Simulation summary

trigonal In2 N1 P1 (P3m1), +0.75% equibiaxial strain in (0001)
functional: DFT-LDA
theoretical band gap: 0.00 eV

tetragonal Au1 In1 Sb1 (P4/nmm)
functional: AM05
theoretical band gap: 0.00 eV